Simulation summary

compound & symmetry & system & theory & surface energy [J/m²] \\
\hline
tantalum vanadium oxide Ta$_{2}$VO$_{6}$ & P-31m & (11-20) face, t$_{film}$ = 10.3 Å & r²SCAN & 1.5 \\